First-principles data

| formula | case | functional | remark | result |
|---|---|---|---|---|
| Si(111) whose top-layer Si atoms each carry one Cl | etch step F(g) → F (on the site's own Si), with none of the surface's bonds parted (the first reaction of F• near the Si-Si back bond of (*Si)3SiCl), 1.15 nm² cell | r2SCAN+rVV10 | not checked against measurements; the gas has taken charge in one state, which semilocal DFT tends to put too low | reactant adsorption energy before reaction (negative means binding) -0.50 eV |
| hydroxylated monoclinic HfO2(-111), with 2.3 terminal OH, 2.3 bridging OH and 2.3 H2O per nm² | reaction O-H* + Si2Cl6 → O-Si(SiCl3)Cl2* + HCl (first ligand exchange; SiCl3 = trichlorosilyl), 1.31 nm² cell | RPBE//r2SCAN+rVV10 | not checked against measurements; includes a rearrangement of the surface; other bonds change too | E_ads before reaction (negative = bound) 0.76 eV |
| InN(0001) with H background coverage around the reaction site | reaction GaCH3(g) + NH2* → NH(GaH(CH3))* (insertion in a surface bond) at a surface In atom, H on three top atoms in four, a neighbouring In bears H, 1.30 nm² cell | rev-vdW-DF2//r2SCAN+rVV10 | not checked against measurements; its electronic state is in doubt; the path was followed in a higher electronic state; the surface has already gained unpaired spins; the surface rearranged as it relaxed | reactant adsorption energy (negative if bound) -2.24 eV |
| clean β2(2×4)-reconstructed InAs(001) | reaction PH2C(CH3)3(g) → PHC(CH3)3* + H* (dissociative adsorption; PHC(CH3)3 goes to the In atom and H to the As atom) at a threefold atom at the trench's edge and the dimer atom that it bears (bare In and bare As), 2.96 nm² cell | r2SCAN+rVV10 | not checked against measurements | reactant adsorption energy (negative if bound) -1.16 eV; reaction energy with the separated reactants as the zero of energy, to the product -0.68 eV |
| (101) α-cristobalite SiO2 bearing 4.9 OCH3 groups per nm² | etch step (*O)3Si(OCH3) + H2O(g) → (*O)2Si(OCH3)(OH) + *OH (H2O breaking the Si-O back bond), 1.63 nm² cell | r2SCAN+rVV10 | not checked against measurements | E_ads of the reactant (negative if bound) -0.49 eV; product energy minus the sum of the isolated reactant energies 0.17 eV; reaction energy ΔE at the best site identified (product minus isolated reactants) 0.01 eV |
| (0001) facet of LaF3 | ligand transfer F* + SnCl4 → Cl* + SnFCl3, which hands Cl to a top La atom (originally bonded to 9 F), 1.33 nm² cell | RPBE//r2SCAN+rVV10 | not checked against measurements | reactant adsorption energy before reaction (negative means binding) 0.22 eV; ΔE (separated reactants → separated products) 0.36 eV; energy of the adsorbed products relative to the separated reactants, before desorption 0.62 eV; E_des(product) -0.26 eV |
| NH2/NH-terminated β-Si3N4(0001) (6.0 and 6.0 nm⁻², respectively) | reaction N-Zr(NEtMe)3* + N2H4 → N-Zr(NEtMe)2(NHNH2)* + HNEtMe (co-reactant's ligand exchange; following N-H* + Zr(NEtMe)4 → N-Zr(NEtMe)3* + HNEtMe; the grafted Zr is bonded to one NH and one NH2 of the surface), 1.50 nm² cell | RPBE//r2SCAN+rVV10 | not checked against measurements; includes a rearrangement of the surface | E_ads before reaction (negative = bound) -0.12 eV |
| clean InP(110) | etch step COF2(g) → COF (on 1 P) + F (on 1 In) (COF2 breaking its C-F bond), 1.47 nm² cell | ωB97M-V//r2SCAN+rVV10 | not checked against measurements; the adsorbed state is a chemically bound adduct; the path starts from an adduct | reactant adsorption energy before reaction (negative means binding) -0.56 eV |
| clean GaAs(110) (ε∥ = −3.0%) | reaction Ga(CH3)3(g) → Ga(CH3)2* + CH3* (dissociative adsorption; Ga(CH3)2 goes to the As atom and CH3 to the Ga atom) at two bonded surface atoms (bare Ga and bare As), 1.27 nm² cell | HSE06-D3(BJ)//r2SCAN+rVV10 | not checked against measurements | reactant adsorption energy (negative if bound) -1.11 eV; reaction energy with the separated reactants as the zero of energy, to the product -1.56 eV |
| slab of Ge(111) whose top-layer atoms are each capped with one H | etch step (*Ge)2GeF2 + HCl(g) → (*Ge)GeClF2 + *GeH (HCl breaking the Ge-Ge back bond; once the site has reacted with 1 HF), 1.25 nm² cell | rev-vdW-DF2//r2SCAN+rVV10 | not checked against measurements | E_ads of the reactant (negative if bound) -0.30 eV; product energy minus the sum of the isolated reactant energies -0.11 eV |
| (100) facet of HfF4 | ligand transfer F* + Sn(acac)2 → acac* + SnF(acac), which hands acac to a top Hf atom (originally bonded to 6 F), 1.52 nm² cell | RPBE//r2SCAN+rVV10 | not checked against measurements | reactant adsorption energy before reaction (negative means binding) 0.10 eV; ΔE (separated reactants → separated products) -0.67 eV; energy of the adsorbed products relative to the separated reactants, before desorption 0.42 eV; E_des(product) -1.08 eV; reaction energy ΔE = E(separated products) − E(separated reactants), lowest-energy surface structure found -0.65 eV |
| fluorinated α-Al2O3(0001), with 15.3 F per nm² | ligand transfer F* + Si(CH3)3(OCH3) → OCH3* + SiF(CH3)3, which hands OCH3 to a top Al atom (originally bonded to 3 O and 3 F), 1.37 nm² cell | r2SCAN+rVV10 | not checked against measurements | reactant adsorption energy before reaction (negative means binding) -0.42 eV; reaction energy ΔE = E(separated products) − E(separated reactants), lowest-energy surface structure found -0.38 eV |